Simulation summary

the product complex of the gas-phase abstraction Ru(C2H5)Cp(CO)2 + OH → Ru(CH3CH)Cp(CO)2 + H2O, doublet
functional: PBE0-D3(BJ)//ωB97X-D3(BJ)
remark: not checked against measurements
enthalpy minus the summed enthalpies of the isolated reactants, all at 298 K: -115.4 kJ mol⁻¹

an O vacancy near the interface of amorphous HfO2 on amorphous Al2O3, 5.2 Å into the amorphous HfO2 from interface 2, at a site bonded to 4 Hf
functional: HSE
remark: one site in one model; this method missed its lab check
isotropic 177Hf hyperfine splitting constant of the atom bearing the most spin density, in the -1 charge state: 207.0 MHz

elementary step CHOH* → CH* + OH* over silicon-terminated ZrSi2(021) indexed with c < a < b
functional: rev-vdW-DF2
remark: this method missed its lab check
intrinsic activation energy of the surface step, from the adsorbed reactant: 0.84 eV

reaction [MoF(OH)3(H2O)2](aq) ⇌ [MoF(OH)4(H2O)]⁻(aq) + H⁺(aq)
functional: PBE0-D3(BJ)/SMD//B3LYP-D4 with 12 explicit outer waters
remark: the same calculation in ωB97M-V/SMD missed its lab check; the method's mean absolute error on like measurements is 2.2 log units
pKa (25 °C): 5.5

4-atom Ir cluster on CH3-terminated Si(111), with one CH3 per top-layer Si atom, lowest heaped or upright form
functional: r2SCAN+rVV10
minimum intra-cluster Ir-Ir bond length: 2.29 Å
shortest interatomic distance to H in the surface: 1.87 Å
net atomic charge summed over the cluster, Bader method: -0.08 e
cluster-projected net spin moment, Hirshfeld scheme: 2.0 Bohr magnetons
E_adh, frozen free-cluster reference (positive = bound): 1.16 eV

gaseous Hf(NMe2)2(NEtMe)⁻, singlet, anion of: bis(dimethylamido)(ethylmethylamido)hafnium
functional: ωB97X-D3(BJ)
remark: more diffuse functions might bind the anion more
Hirshfeld charge q(Hf): 0.18 e
Hirshfeld group charge per coordinated dimethylamide: -0.39 e
Hirshfeld charge of the ethylmethylamido group: -0.40 e

α-quartz silica (P3_221), As–As complex (As(Si)–As(Si)), charge +1, spin 1/2, about C1 symmetry, nucleus: As with 4 O at 1.68 Å, part of the defect, 3.15 Å from the atom with the most spin
functional: DD-PBE0 on HSE06 geometries
remark: this charge is never the stable one
arsenic-75 quadrupolar coupling constant C_Q: -37.1 MHz
net unpaired spin inside the atomic Voronoi polyhedron: -0.001 electrons

otherwise clean Si(001)-2×1, with one C atom in the nearest like top site that isn't bonded to the site, reaction SiH2Cl* → SiHCl* + H* (decomposition of an adsorbed fragment; the group's H moves to a surface Si atom that is three or more bonds from its site, and its Si atom bonds to a surface C atom that is two bonds from its site) at the two atoms of one dimer (Si-SiH2Cl and Si-Cl), 2.36 nm² cell
functional: rev-vdW-DF2//r2SCAN+rVV10
remark: not checked against measurements; the reference surface relaxed to a lower form
net energy change on reaction, ΔE: -0.37 eV
reaction energy to the product, at the best site found: -0.66 eV

H-terminated Si(001)-(2×1) apart from the reaction site, with one subsurface P atom directly below the reaction site, reaction SiHCl3(g) → SiHCl2* + Cl* (dissociative adsorption) at the two atoms of one dimer (bare Si and bare Si), 2.36 nm² cell
functional: r2SCAN+rVV10
remark: this method missed its lab check on barriers
activation energy with respect to the adsorbed reactant: 0.26 eV
saddle-point energy relative to the separated reactants: -0.11 eV
reverse barrier height E_b,rev: 1.40 eV
overall activation energy, largest rise from any state to a later one: 0.26 eV

cubic Pt (platinum) (Fm-3m), freestanding 0.46-nm-diameter nanowire oriented along the [110] direction, 3 atoms per repeat
functional: GGA-PBEsol
average relaxation-induced bond strain with respect to the ideal as-cut geometry: -3.4 %
maximum internuclear distance across the wire: 2.5 Å

neutral Li atom interacting with a neutral Mn atom in vacuum, lowest electronic state found, relative to the separate atoms
functional: scalar-relativistic Hartree-Fock
remark: not checked against measurements
interatomic potential at 1.3 Å: 8.511 eV
interatomic potential at 1.4 Å: 6.676 eV
interatomic potential at 1.5 Å: 5.320 eV
interatomic potential at 1.6 Å: 4.273 eV
interatomic potential at 1.8 Å: 2.777 eV
interatomic potential at 2 Å: 1.821 eV

wet-etch step in which aqueous HF2⁻ breaks the Si-O bond of the SiO2 cluster model Si(OSiH3)2F-OSiH3, 3 further explicit waters, etchant at 1 mol/L, associative path
functional: LC-ωPBE-D3(BJ)/SMD//B3LYP-D4
remark: this method missed its lab check
relative Gibbs energy of the post-reaction complex (25 °C, separated reactants as zero): 16.1 kJ mol⁻¹

aqueous Si–Si hydrolysis of the silicon model cluster SiHF2–SiH3, 3 further explicit waters, in pure water, associative path
functional: ωB97M-V/SMD//B3LYP-D4
remark: this method missed its lab check; the change with temperature is unreliable
activation free energy at 80 °C (largest rise from the reactants or any earlier minimum): 92.9 kJ mol⁻¹
log10 of the Eyring rate constant per bond (s⁻¹) in pure water at 80 °C: -0.9
activation free energy at 160 °C (largest rise from the reactants or any earlier minimum): 106.0 kJ mol⁻¹
log10 of the Eyring rate constant per bond (s⁻¹) in pure water at 160 °C: 0.2

MgCp2 adsorbed on bare amorphous InGaZnO4, coverage 0.86 per nm², reacted: split into MgC5H5 (on O and Zn) and C5H5 (on In), 5 Mg-C bonds opened
functional: r2SCAN+rVV10
remark: not checked against measurements; one small patch, and a learned potential made the glass; other products may be lower
energy of reactive adsorption from the gas phase, negative for exothermic adsorption: -3.21 eV

gas-phase reaction SnMe3Br → SnMe3 + Br
functional: PBE0-D3(BJ)
length of the Sn-Br bond to the dissociating ligand before dissociation: 2.509 Å
Wiberg-Mayer bond order to the leaving group (total): 0.82
k_rel (relaxed force constant) of the bond undergoing dissociation: 167 N/m
q_Bader(leaving ligand) in the reactant: -0.59 e
D_e to unrelaxed fragments: 385 kJ mol⁻¹

bare TiN(100) slab, reaction BuCHCH2 → C6H11* + H* (by C-H scission, on the surface's metal atoms; BuCHCH2 = 1-hexene), 1.16 nm² cell, gas at 10 Pa
functional: transition-state theory on r2SCAN+rVV10
remark: this method missed its lab check on sticking probabilities
log10 of the backward rate constant (s⁻¹) at 250 °C: 4.4
base-10 logarithm of the reactive sticking coefficient, 250 °C: -8.3